Crystal	Symmetry	Case	Functional	Result
GaN	P63mc	wurtzite structure, in biaxial tension in (11-20), equal strains in the plane, free along its normal	DFT (PBEsol)	average biaxial true stress at 0.8% equibiaxial strain 3.03 GPa; average biaxial true stress at 2% equibiaxial strain 7.47 GPa; average biaxial true stress at 4% equibiaxial strain 14.3 GPa; average biaxial true stress at 6% equibiaxial strain 20.3 GPa; average biaxial true stress at 8% equibiaxial strain 25.2 GPa; average biaxial true stress at 10% equibiaxial strain 29.0 GPa
RuAl	Pm-3m	(100) biaxial tension, equal in-plane strains, zero out-of-plane normal stress	RPBE	average biaxial true stress at 0.8% equibiaxial strain 2.40 GPa; average biaxial true stress at 2% equibiaxial strain 5.81 GPa; average biaxial true stress at 4% equibiaxial strain 11.1 GPa; average biaxial true stress at 6% equibiaxial strain 15.9 GPa; average biaxial true stress at 8% equibiaxial strain 20.0 GPa; average biaxial true stress at 10% equibiaxial strain 23.4 GPa
Ge	Fd-3m	(111) biaxial tension, equal in-plane strains, zero out-of-plane normal stress	DFT (r2SCAN)	average biaxial true stress at 24% equibiaxial strain 12.3 GPa
SiO2	P3121	α-quartz phase, (11-20) biaxial tension with equal in-plane strains, zero out-of-plane normal stress	DFT (PBEsol)	average biaxial true stress at 14% equibiaxial strain 22.6 GPa; average biaxial true stress at 16% equibiaxial strain 26.1 GPa; average biaxial true stress at 18% equibiaxial strain 29.5 GPa; average biaxial true stress at 20% equibiaxial strain 32.7 GPa; average biaxial true stress at 22% equibiaxial strain 35.6 GPa; average biaxial true stress at 24% equibiaxial strain 38.2 GPa
LiTaO3	R3c	LiNbO3-type structure, in biaxial tension in (10-10), equal strains in the plane, free along its normal	RPBE	average biaxial true stress at 0.8% equibiaxial strain 1.91 GPa; average biaxial true stress at 2% equibiaxial strain 4.43 GPa; average biaxial true stress at 4% equibiaxial strain 7.13 GPa; average biaxial true stress at 5% equibiaxial strain 7.66 GPa
InP	F-43m	(111) biaxial tension, equal in-plane strains, zero out-of-plane normal stress	DFT (r2SCAN)	average biaxial true stress at 0.8% equibiaxial strain 1.14 GPa; average biaxial true stress at 2% equibiaxial strain 2.71 GPa; average biaxial true stress at 4% equibiaxial strain 5.04 GPa; average biaxial true stress at 6% equibiaxial strain 6.99 GPa; average biaxial true stress at 8% equibiaxial strain 8.56 GPa; average biaxial true stress at 10% equibiaxial strain 9.79 GPa
Rh	Fm-3m	(111) biaxial tension, equal in-plane strains, zero out-of-plane normal stress	RPBE	average biaxial true stress at 0.8% equibiaxial strain 4.03 GPa; average biaxial true stress at 2% equibiaxial strain 9.33 GPa; average biaxial true stress at 4% equibiaxial strain 16.5 GPa; average biaxial true stress at 6% equibiaxial strain 21.6 GPa; average biaxial true stress at 8% equibiaxial strain 25.2 GPa
TaN	P-6m2	structure type WC, equal biaxial tensile strain parallel to (10-10), stress-free along the normal	DFT (PBEsol)	average biaxial true stress at 0.8% equibiaxial strain 6.33 GPa; average biaxial true stress at 2% equibiaxial strain 15.1 GPa; average biaxial true stress at 4% equibiaxial strain 28.0 GPa; average biaxial true stress at 6% equibiaxial strain 38.3 GPa; average biaxial true stress at 8% equibiaxial strain 46.4 GPa; average biaxial true stress at 10% equibiaxial strain 52.4 GPa